Simulation summary

ZnEt2 adsorbed on hydroxylated wurtzite ZnO(10-10), with 3.0 terminal OH, 3.0 bridging OH and 3.0 H2O per nm², molecular adsorbate, areal density 0.75 nm⁻² / r2SCAN+rVV10 (remark: not checked against measurements) / adsorption energy (negative if bound) -0.85 eV
SiCl3N(CH3)2(ads) → N(CH3)2(ads) + SiCl3(ads) on C54-phase TiSi2(111) with Si termination / harmonic transition-state theory on optB88-vdW//rev-vdW-DF2 (remark: the same calculation in rev-vdW-DF2 missed its lab check on barriers; only an estimate, as no saddle converged) / log10 of the forward rate constant in s⁻¹ (200 °C) -1.6 / log10 of the forward rate constant in s⁻¹ (300 °C) 0.7 / log10 of the forward rate constant in s⁻¹ (400 °C) 2.4 / log10 of the backward rate constant in s⁻¹ (300 °C, per site at unit coverages) -2.7 / log10 of the reaction probability per collision from the gas (300 °C) -10.4
freestanding (100)-oriented nonpolar Pbcn Hf0.5Zr0.5O2 thin film with a thickness of 5 cation layers, hkl relative to a 4.9 Å × 5.7 Å × 5.2 Å cell, alternating Hf and Zr cation planes, unpassivated / LDA on r2SCAN+rVV10 geometries (remark: not checked against measurements) / surface energy (mean of both faces) 2.1 J/m² / energy relative to the bulk monoclinic (P21/c) phase 956.4 meV per cation / energy of the crystal that it was cut from relative to the bulk monoclinic (P21/c) phase 194.4 meV per cation / magnitude of the difference between its faces' vacuum levels 0.00 eV
Cu (space group Fm-3m), Mo-H pair (Mo on Cu's site and interstitial H), 108-site supercell, 1.87 Å apart, sharing 4 host neighbours, H beside 5 Cu / DFT-r2SCAN / change in the relaxation volume on pairing 0.4 Å³ / largest displacement of a host atom 0.08 Å / Bader charge of Mo 0.57 e / shortest Mo-Cu distance 2.56 Å / displacement of Mo off the lattice site 0.05 Å / Bader charge of H -0.33 e
cubic scandium rhodium germanide Sc4Rh7Ge6 (space group Im-3m, cubic), r2SCAN-relaxed structure / LAK + Boltzmann transport with a constant mean free path (remark: the same calculation in r2SCAN missed its lab check) / apparent carrier density from the size of the mean Hall coefficient at 295 K 1.28 ×10²² cm⁻³ / Hall mobility at 295 K per nm of mean free path 2.32 cm²/(V s)
amorphous HfO2 with 6.7 OH per 100 Å² of surface, reaction O-H* + Hf(NEtMe)4 → O-Hf(NEtMe)3* + HNEtMe (Hf(NEtMe)4 = tetrakis(ethylmethylamido)hafnium) at a full inhibitor layer of trimethoxy(propyl)silane (bound by Si(nPr)(OMe)3 + H* → SiC5H13O2* + CH4O; 2.5 per nm²), 1.19 nm² periodic slab, gas held at 10 Pa / transition-state theory on rev-vdW-DF2//r2SCAN+rVV10 (remark: not checked against measurements; from a constrained structure, not a true saddle; one patch of a glass that a learned potential made; with estimated vibrations) / log10 of the rate constant of the reaction from the adsorbed state in s⁻¹ (250 °C) -30.1
[Ru(C2H7NO)2(H2O)2]3+ cation in aqueous media, octahedral, doublet, ligand bound by 2 alcohol OH and 2 amine N, protonated at coordinated alcohol O ×2; ligand, in any protonation state: ethanolamine / B3LYP-D4/C-PCM with no outer waters / O-H bond length of the most positive H 0.974 Å / zero-point energy 675.5 kJ/mol / coordination number of Ru 6
near-interfacial H_i defect in an a-HfO2/a-Al2O3 stack, distance to interface 2 = 1.4 Å, in a-Al2O3, CN(O) = 1 at q = +1, CN(Hf) = 2 at q = -1, E_F - E_VBM(a-HfO2) = 0, μ referenced to H2 molecules / DFT-HSE06 (remark: one site in one model; not converged with the cell's size; its depth differs with its charge; not checked against measurements) / formation energy (charge -1) 3.77 eV